Computed values

Compound	Case	Method	Remark	Result
NH₂ adsorbed on Rh(100)	1.16 nm² cell	r2SCAN+rVV10//rev-vdW-DF2	-	mean formation energy per adsorbate (0.9 per nm², against NH3(g) and H2(g)) -0.92 eV; mean formation energy per adsorbate (3.4 per nm², against NH3(g) and H2(g)) -0.88 eV; mean formation energy per adsorbate (5.2 per nm², against NH3(g) and H2(g)) -0.84 eV; mean formation energy per adsorbate (6.9 per nm², against NH3(g) and H2(g)) -0.80 eV; mean formation energy per adsorbate (8.6 per nm², against NH3(g) and H2(g)) -0.63 eV; mean formation energy per adsorbate (10.3 per nm², against NH3(g) and H2(g)) -0.46 eV
H atoms adsorbed on the η2-phase CuAl (001) surface, Al/Cu-terminated, in the b < c < a cell setting	1.23 nm² cell	r2SCAN+rVV10//rev-vdW-DF2	not checked against measurements	mean formation energy per adsorbate (0.8 per nm², against H2(g)) -0.19 eV; mean formation energy per adsorbate (4.1 per nm², against H2(g)) -0.08 eV; mean formation energy per adsorbate (6.5 per nm², against H2(g)) -0.04 eV; mean formation energy per adsorbate (8.1 per nm², against H2(g)) -0.03 eV
adlayer of hfac on Al/Cu-terminated θ-CuAl2(101)	1.88 nm² cell, hfac: hexafluoroacetylacetonate	rev-vdW-DF2	not checked against measurements; at best metastable in rev-vdW-DF2	mean formation energy per adsorbate (3.2 per nm², against H2O(g), CH4(g), HF(g) and H2(g)) 8.34 eV
BH adsorbed on Ir(100)	1.19 nm² cell	optB88-vdW//rev-vdW-DF2	at best metastable in rev-vdW-DF2	mean formation energy per adsorbate (23.5 per nm², against BH3(g) and H2(g)) -1.41 eV